First-principles data

Cu interstitial in a-W36Si14N50, relaxed from the largest voids, mean over sites / r²SCAN (remark: a learned potential made the glass) / Bader charge of Cu (at the easiest hop's saddle): 0.40 e / Bader volume of Cu (at the easiest hop's saddle): 12.3 Å³ / magnetic moment of Cu (at the easiest hop's saddle): 0.0 μB / distance from Cu to its nearest atom (at the easiest hop's saddle): 1.99 Å
Hf0.5Zr0.5O2 (polar orthorhombic, No. 29) doped with Ta on 3.12% of cation sites and N on 1.56% of anion sites, stress-free, one quasi-random Zr16Hf15TaO63N cell, uniform polarization reversal through the tetragonal structure / DFT-LDA (remark: the same calculation in r2SCAN+rVV10 missed its lab check; real films switch at far lower fields) / intrinsic coercive field from the path's steepest slope (forward): 14.4 MV/cm / intrinsic coercive field from the path's steepest slope (backward): 14.7 MV/cm
the aqueous conversion of [RuO2F(OH)(H2O)] (trigonal bipyramidal, triplet) to [RuO2F(OH)(H2O)] (trigonal bipyramidal, singlet) / LC-ωPBE-D3(BJ)/SMD//B3LYP-D4 with no outer waters (remark: not checked against measurements) / standard Gibbs energy change at 25 °C: 16.6 kJ/mol
aqueous HF + Si(OH)3(OSiF2(OH)) reaction that gives SiF2(OH)2 + SiF(OH)3, undissociated molecules at 1 mol/L in pure water, no explicit solvent / DLPNO-CCSD(T)/CBS//B3LYP-D4 plus ωB97M-V/SMD solvation (remark: checked against only a few measurements; the continuum hydrates HF too weakly) / Gibbs energy of reaction at 25 °C: -35.3 kJ/mol
the gas-phase dissociative ionization e⁻ + RhCp(py) → Rh(py) + Cp⁺ + 2 e⁻, py: pyridine / PBE0-D3(BJ)//ωB97X-D3(BJ) (remark: not checked against measurements) / thermochemical threshold energy at 0 K: 11.98 eV
fluorinated β-Ga2O3(010), with 11.6 F per nm², ligand transfer F* + Al(CH3)3 → CH3* + AlF(CH3)2, which hands CH3 to a top Ga atom (originally bonded to 3 F and 2 O; already with 2 CH3 in place of as many F; already 2.8 Å from its original site), 1.37 nm² cell / r2SCAN+rVV10 (remark: not checked against measurements; a surface atom is also pulled from its site; the surface is metastable, as it has a lower form) / reaction energy (from the separated reactants to the adsorbed products, before desorption): -1.49 eV
gas-phase ion-pair formation e⁻ + TiCl3(NHtBu) → TiCl2(NHtBu)⁺ (rearranged) + Cl⁻ + e⁻ / ωB97M-V//ωB97X-D3(BJ) (remark: not checked against measurements) / thermochemical threshold energy at 0 K: 7.90 eV
gas-phase reaction Ru(CH3)Cp(CO)2 → Ru(CH3)Cp(CO) + CO / optB88-vdW//PBE0-D3(BJ) (remark: the same calculation in ωB97M-V missed its lab check) / reaction enthalpy at 298 K: 221.5 kJ/mol